rhombohedral YCuOS in R-3m
functional: MACE-MPA-0 (machine-learned potential)
remark: without LO-TO splitting
highest phonon wavenumber at q = 0 (without LO–TO splitting): 384 cm⁻¹

orthorhombic GaCl in Cmcm, +1.6% uniaxial strain along [001], other dimensions held
functional: optB88-vdW
remark: doubtful: the pseudopotential, basis or grid may have caused an error; without LO-TO splitting
highest phonon wavenumber at q = 0 (without LO–TO splitting): 307 cm⁻¹

cubic Ca2AuAs in Fm-3m
functional: DFT-PBEsol
frequency of the lowest Γ-point optical mode (negative values denote imaginary frequencies): 63.74 cm⁻¹

Mg2CdZnSe4 in P-4m2, -1% biaxial strain in the (110) plane
functional: DFT-PBEsol
remark: without LO-TO splitting
highest phonon wavenumber at q = 0 (without LO–TO splitting): 327 cm⁻¹